vanadium(III) oxyfluoride (No. 11)
functional: r²SCAN+U
formation energy: -2.82 eV per atom

ZnAl₆Si₂(111) surface (No. 12)
functional: r²SCAN+rVV10
surface energy: 1.00 J/m²

AgMg₂InS₄ (No. 65)
functional: r²SCAN+rVV10
density: 4.44 g/cm³
energy above competing phases: 28 meV/atom
cohesive energy: 3.82 eV/atom

ScHfPd₆ (No. 225), spin-orbit: if heavy
functional: the bands' velocities (r²SCAN, with PBEsol's spin-orbit correction)
plasma energy in r2SCAN: 3.88 eV

V₂CrMnSi (No. 160), temperature: 300
functional: Boltzmann equation in r²SCAN
mean width of the phonons, as a share of their frequency, at 300 K by the Boltzmann equation in r2SCAN: 0.10 %
share of the lattice thermal conductivity that is tunnelling between modes at 300 K by the Boltzmann equation in r2SCAN: 0.00 %

Mg₃Ta₆O₁₁ (No. 164), temperature: 300
functional: r²SCAN
lattice thermal conductivity along c at 300 K by the Boltzmann equation in r2SCAN: 14.10 W/(m K)

Pt₃Cu₂ZnH₂ (No. 123)
functional: r²SCAN
volume: 11.0 Å³ per atom

inverse spinel nickel(II) aluminate (No. 74)
functional: r²SCAN+U+rVV10
magnetic moment: 0.00 μB per atom